Simulation summary

## F1 K1 Mo1 Ni1 O4 (space group C2/c, No. 15)
r2SCAN results
maximum on-site magnetic moment: 1.65 Bohr magnetons
magnetization: 0.00 T
energy gain of the FM state over the most stable alternative spin configuration: -45 meV per magnetic atom

## Ce3 Er1 Eu1 N5 (space group P$\bar{3}$m1, No. 164)
r2SCAN results
remark: 4f moments left out; the magnetic order is undecided
maximum on-site magnetic moment: 6.56 Bohr magnetons
magnetization: 0.62 T
modulus of the electron spin polarization P(E$_F$): 76 %
energy gain of the FM state over the most stable alternative spin configuration: 0.0 meV per magnetic atom

## MnF3 (space group C2/c)
r2SCAN+U results
maximum on-site magnetic moment: 3.31 Bohr magnetons
magnetization: 0.92 T
energy gain of the FM state over the most stable alternative spin configuration: 8 meV per magnetic atom
experiment: ordered moment 4 μB (monoclinic, for Mn, 4.2 K)

## Co2 O5 Sb2 (space group C2/c, No. 15)
r2SCAN+U+rVV10 results
maximum on-site magnetic moment: 2.54 Bohr magnetons
magnetization: 0.00 T
energy gain of the FM state over the most stable alternative spin configuration: -26 meV per magnetic atom

## Co1 La2 N2 (space group I4/mmm, No. 139)
r2SCAN results
remark: the magnetic order is undecided
maximum on-site magnetic moment: 1.50 Bohr magnetons
magnetization: 0.00 T
modulus of the electron spin polarization P(E$_F$): 0.00 %
energy gain of the FM state over the most stable alternative spin configuration: -1 meV per magnetic atom

## B2 Cr5 (space group Cmmm, No. 65)
r2SCAN results
maximum on-site magnetic moment: 2.03 Bohr magnetons
magnetization: 0.07 T
modulus of the electron spin polarization P(E$_F$): 27 %
energy gain of the FM state over the most stable alternative spin configuration: -106 meV per magnetic atom

## Ir1 N2 O7 (space group P1, No. 1)
r2SCAN+rVV10 results
maximum on-site magnetic moment: 0.57 Bohr magnetons
magnetization: 0.00 T
modulus of the electron spin polarization P(E$_F$): 0.00 %
energy gain of the FM state over the most stable alternative spin configuration: -10 meV per magnetic atom

## Cr3 Ni1 O6 (space group R$\bar{3}$, No. 148)
r2SCAN+U results
maximum on-site magnetic moment: 2.38 Bohr magnetons
magnetization: 1.21 T
modulus of the electron spin polarization P(E$_F$): 100 %
energy gain of the FM state over the most stable alternative spin configuration: 8 meV per magnetic atom

## C1 Mn4 N1 (space group I$\bar{4}$m2, No. 119)
optB86b-vdW results
maximum on-site magnetic moment: 2.09 Bohr magnetons
magnetization: 0.00 T
modulus of the electron spin polarization P(E$_F$): 0.00 %
energy gain of the FM state over the most stable alternative spin configuration: -61 meV per magnetic atom

## MgHfMn2 (space group P1)
r2SCAN results
maximum on-site magnetic moment: 3.65 Bohr magnetons
magnetization: 0.00 T
modulus of the electron spin polarization P(E$_F$): 0.00 %
energy gain of the FM state over the most stable alternative spin configuration: -160 meV per magnetic atom

## O4 Ru1 Ti1 (space group I4$_1$md, No. 109)
r2SCAN results
maximum on-site magnetic moment: 0.96 Bohr magnetons
magnetization: 0.00 T
modulus of the electron spin polarization P(E$_F$): 0.00 %
energy gain of the FM state over the most stable alternative spin configuration: -127.5 meV per magnetic atom

## LiMnNiSn (space group F-43m)
r2SCAN results
maximum on-site magnetic moment: 3.91 Bohr magnetons
magnetization: 0.83 T
modulus of the electron spin polarization P(E$_F$): 30 %
energy gain of the FM state over the most stable alternative spin configuration: 149.9 meV per magnetic atom

## Cr2IrSe5 (space group P-1)
r2SCAN+rVV10 results
maximum on-site magnetic moment: 2.91 Bohr magnetons
magnetization: 0.40 T
modulus of the electron spin polarization P(E$_F$): 28 %
energy gain of the FM state over the most stable alternative spin configuration: 14.2 meV per magnetic atom

## Cu2 Mg2 O3 (space group Pm, No. 6)
r2SCAN results
maximum on-site magnetic moment: 0.58 Bohr magnetons
magnetization: 0.00 T
modulus of the electron spin polarization P(E$_F$): 2 %
energy gain of the FM state over the most stable alternative spin configuration: -46 meV per magnetic atom

## Na1 O5 Tc1 V1 (space group C2/c, No. 15)
r2SCAN results
maximum on-site magnetic moment: 1.32 Bohr magnetons
magnetization: 0.00 T
energy gain of the FM state over the most stable alternative spin configuration: -230.5 meV per magnetic atom

## Mg1 Mn2 O4 (space group I4$_1$/amd, No. 141)
r2SCAN+U results
maximum on-site magnetic moment: 3.33 Bohr magnetons
magnetization: 0.00 T
energy gain of the FM state over the most stable alternative spin configuration: -46 meV per magnetic atom
experiment: Mg1 Mn2 O4 (phase not stated): saturation moment per atom 0.029 μB (4.2 K, approximate)

## Fe9 O14 (space group P$\bar{1}$, No. 2)
r2SCAN+U results
maximum on-site magnetic moment: 3.88 Bohr magnetons
magnetization: 0.20 T
energy gain of the FM state over the most stable alternative spin configuration: -212 meV per magnetic atom

## Ca1 Cr3 O4 (space group Pm$\bar{3}$n, No. 223)
r2SCAN+U results
maximum on-site magnetic moment: 2.83 Bohr magnetons
magnetization: 0.00 T
energy gain of the FM state over the most stable alternative spin configuration: -345 meV per magnetic atom

## SrMn2GaGe (space group I4mm)
r2SCAN results
maximum on-site magnetic moment: 3.90 Bohr magnetons
magnetization: 0.00 T
modulus of the electron spin polarization P(E$_F$): 0.00 %
energy gain of the FM state over the most stable alternative spin configuration: -148 meV per magnetic atom

## Al2 N4 Ni1 Zr1 (space group Pmm2, No. 25)
r2SCAN results
remark: the magnetic order is undecided
maximum on-site magnetic moment: 1.23 Bohr magnetons
magnetization: 0.00 T
modulus of the electron spin polarization P(E$_F$): 0.00 %
energy gain of the FM state over the most stable alternative spin configuration: -4 meV per magnetic atom

## Sr2RuO5 (space group Pnma)
r2SCAN results
maximum on-site magnetic moment: 0.89 Bohr magnetons
magnetization: 0.00 T
energy gain of the FM state over the most stable alternative spin configuration: -9 meV per magnetic atom

## Ni2MoO6 (space group P-3)
r2SCAN+U results
maximum on-site magnetic moment: 1.70 Bohr magnetons
energy gain of the FM state over the most stable alternative spin configuration: -9 meV per magnetic atom

## Cr4 Si3 (space group C2/m, No. 12)
r2SCAN results
maximum on-site magnetic moment: 2.87 Bohr magnetons
magnetization: 0.31 T
modulus of the electron spin polarization P(E$_F$): 21 %

## rutile MnF2 (space group P42/mnm)
HSE06 results
maximum on-site magnetic moment: 4.28 Bohr magnetons
magnetization: 0.00 T
energy gain of the FM state over the most stable alternative spin configuration: -22 meV per magnetic atom
experiment: ordered moment 4.98 μB (rutile, for Mn, extrapolated to 0 K)